{"formula": "the reaction Co(iPr-amd)2* → Co(CH3CH(CH3)NC(CH2)NCH(CH3)CH3)(iPr-amd)* + H* on Si-terminated CoSi2(111) precovered with 0.7 iPr-amd per nm²", "case": "1.49 nm² cell, iPr-amd: N,N'-diisopropylacetamidinate", "xc": "harmonic transition-state theory on rev-vdW-DF2", "remark": "this method missed its lab check on clean surfaces' barriers; the barrier may be far too high, as the path may not begin at the reactant's lowest pose; may be too fast, as any rise to the separated fragments isn't counted", "log10(kf/s⁻¹) at 200 °C": 4.2, "log10(kf/s⁻¹) at 300 °C": 6.5, "log10(kf/s⁻¹) at 400 °C": 8.2, "log10(reaction probability per collision from the gas) at 300 °C, site blocking by the layer ignored": -5.0}
{"formula": "hydroxylated monoclinic HfO2(-111), with 2.3 terminal OH and 2.3 bridging OH per nm²", "case": "Cl atom (bonded to P) of intact adsorbed PCl3, coverage 0.76 per nm²", "xc": "HSE06 ΔSCF on r²SCAN+rVV10 geometries", "remark": "its lab check passed, but had no case like this; at best metastable, as a reacted form is lower", "binding energy Eb of the chlorine 2p3/2 level with respect to the vacuum level of the surface without adsorbates (calibrated to one measured line) [eV]": 205.30}
{"formula": "hydroxyl-terminated alpha-Al2O3(1-102) with 4.1 terminal and 4.1 bridging OH groups per square nanometer", "case": "C atom (in C3H9Si; bonded to 3 H and Si; one of 3 alike) of reacted SiMe3Cl (split into C3H9Si (on O) and Cl (on Al)), coverage 0.82 × 10¹⁴ cm⁻²", "xc": "r²SCAN ΔSCF on r²SCAN+rVV10 geometries", "remark": "its lab check passed, but had no case like this; other products may be lower", "binding energy Eb of the carbon 1s level with respect to the vacuum level of the surface without adsorbates (calibrated to one measured line) [eV]": 289.47}
{"formula": "zinc-blende SiC", "case": "substitutional Ru on the Si site, 3C polytype, charge +1, spin 1/2, about D2d symmetry, nucleus: Si with 4 C at 1.88 to 1.89 Å, 6.17 Å from the atom with the most spin, mean of 4 alike", "xc": "HSE06", "N↑ − N↓ in the atom's Voronoi cell [electrons]": 0.002, "PAW-sphere p spin population of the atom [electrons]": 0.001}
{"formula": "H-terminated Ge(111)", "case": "reaction Ga(CH3)3(g) + H* → Ga(CH3)2* + CH4(g) (exchange with a surface group; the two bonds swap partners) at a surface Ge atom, 1.25 nm² supercell", "xc": "ωB97M-V//r²SCAN+rVV10 with a CCSD(T) cluster correction", "remark": "not checked against measurements", "Ea (relative to the adsorbed state) [eV]": 1.17, "ΔETS with reactants at infinite separation as reference [eV]": 0.74, "Ea,rev (from adsorbed products) [eV]": 2.05, "overall energy barrier including desorption (largest rise from any state to a later one) [eV]": 1.17}
{"formula": "tetragonal LaCu2Si2", "sg": "I4/mmm", "xc": "PBEsol + Boltzmann transport", "remark": "the same calculation in r2SCAN missed its lab check", "electrical resistivity due to phonon scattering at 373 K, current along a [μΩ·cm]": 15.7, "c-axis phonon-limited resistivity at 373 K [μΩ·cm]": 15.0, "ρph,avg at 373 K (average over directions) [μΩ·cm]": 15.4}
{"formula": "hexagonal La2O3(0001) hydroxylated to 10.0 OH/nm²", "case": "reaction O-H* + O-ZrCl3* → (O)2ZrCl2* + HCl (later ligand exchange; following O-H* + ZrCl4 → O-ZrCl3* + HCl; the grafted Zr is bonded to one O and two OH of the surface), 1.20 nm² supercell", "xc": "r²SCAN+rVV10", "remark": "other bonds change too", "ZPVE correction to the activation barrier [eV]": -0.12}
{"formula": "short-circuited Ru(0001)/Pca2_1-HfO2(111)/Ru(0001) heterostructure", "case": "6 cation planes thick, hcp Ru strained to fit the film, abrupt single-domain model, polarization counted from cubic fluorite, with 1/2 H added for each outermost cation at its top interface, at the bottom electrode", "xc": "RPBE on r²SCAN+rVV10 geometries", "remark": "the same calculation in r2SCAN+rVV10 missed its lab check; includes any change in the interface's bonding", "Φn(P away from electrode) − Φn(P toward electrode) [eV]": -0.20}